Calculated properties

At the DD-PBE0 on HSE06 geometries level, an interstitial H atom next to an interstitial O atom (H_i–O_i) in Si-I (charge 0, spin 1/2, about Cs symmetry, nucleus: Si with 4 Si at 2.35 to 2.36 Å, 5.68 Å from the atom with the most spin, mean of 2 alike) (remark: this charge is never the stable one; probably depends on the cell's size) shows a Voronoi spin population of the atom of 0.017 electrons.